{"compound": "Co1 Mo3", "space_group": "Pm-3n", "system": "Ru replacing Co, 1 out of 8", "method": "DFT (PBEsol)", "lattice constant a [Å]": 4.844, "average distance from the dopant site to its 12 nearest neighbors [Å]": 2.741, "volumetric strain based on volume per atom [%]": 0.837}
{"compound": "Si3 Ta5", "space_group": "Fmmm", "system": "Pt replacing Ta (site 1 of 3), 1 out of 20", "method": "r2SCAN meta-GGA", "lattice constant a [Å]": 9.161, "cell parameter along the b axis [Å]": 9.162, "c lattice constant [Å]": 11.97, "average distance from the dopant site to its 4 nearest neighbors [Å]": 2.483, "volumetric strain based on volume per atom [%]": -0.570}
{"compound": "Cu2 In1 O4 Sc1", "space_group": "C2/m", "system": "Ag replacing Cu (site 2 of 3), 1 out of 8", "method": "r2SCAN meta-GGA", "lattice constant a [Å]": 11.73, "cell parameter along the b axis [Å]": 3.259, "c lattice constant [Å]": 11.31, "average distance from the dopant site to its 2 nearest neighbors [Å]": 2.010, "volumetric strain based on volume per atom [%]": 0.957}
{"compound": "Mo2 Ni1 Ti3", "space_group": "P4/mmm", "system": "Cr replacing Mo, 1 out of 8", "method": "r2SCAN meta-GGA", "lattice constant a [Å]": 3.123, "c lattice constant [Å]": 9.176, "average distance from the dopant site to its 14 nearest neighbors [Å]": 2.879, "volumetric strain based on volume per atom [%]": -0.215}
{"compound": "ZrPtS3Se", "space_group": "P3m1", "method": "r2SCAN+D3(BJ)", "lattice constant a [Å]": 3.643, "c lattice constant [Å]": 11.18}
{"compound": "Al1 Fe2 Mn1", "space_group": "Fm-3m", "system": "Zn replacing Mn, 1 out of 8", "method": "r2SCAN meta-GGA", "remark": "not the ground state", "lattice constant a [Å]": 5.850, "average distance from the dopant site to its 8 nearest neighbors [Å]": 2.497, "volumetric strain based on volume per atom [%]": 0.439}
{"compound": "Sr3Mg2In9", "space_group": "C2/m", "system": "Ag substituting for In (8-fold site), 1 in 18", "method": "r2SCAN meta-GGA", "lattice constant a [Å]": 15.30, "cell parameter along the b axis [Å]": 10.64, "c lattice constant [Å]": 4.906, "average distance from the dopant site to its 8 nearest neighbors [Å]": 2.975, "volumetric strain based on volume per atom [%]": -1.858}
{"compound": "Co2 Fe5 Ni1 Pd2", "space_group": "P4/mmm", "method": "r2SCAN meta-GGA", "lattice constant a [Å]": 2.727, "c lattice constant [Å]": 16.61}
{"compound": "Au4 Cu1 Ga3 La2", "space_group": "P-4m2", "system": "Co replacing Au (site 2 of 3), 1 out of 16", "method": "DFT (PBEsol)", "lattice constant a [Å]": 4.417, "c lattice constant [Å]": 10.17, "average distance from the dopant site to its 4 nearest neighbors [Å]": 2.410, "volumetric strain based on volume per atom [%]": -1.024}
{"compound": "Ca2 O4 Sn1", "space_group": "Pbam", "system": "Ag replacing Ca, 1 out of 8", "method": "r2SCAN meta-GGA", "lattice constant a [Å]": 5.739, "cell parameter along the b axis [Å]": 9.802, "c lattice constant [Å]": 3.238, "average distance from the dopant site to its 7 nearest neighbors [Å]": 2.449, "volumetric strain based on volume per atom [%]": -0.082}
{"compound": "Hf5 Si4", "space_group": "P4₁2₁2", "system": "Sn replacing Si (site 1 of 2), 1 out of 16", "method": "r2SCAN meta-GGA", "lattice constant a [Å]": 7.074, "c lattice constant [Å]": 12.91, "average distance from the dopant site to its 9 nearest neighbors [Å]": 2.849, "volumetric strain based on volume per atom [%]": 1.636}
{"compound": "A15 Cr", "system": "substitutional Si impurity (14-fold site), 1 out of 32", "method": "r2SCAN meta-GGA", "lattice constant a [Å]": 4.509, "average distance from the dopant site to its 14 nearest neighbors [Å]": 2.621, "volumetric strain based on volume per atom [%]": -0.001}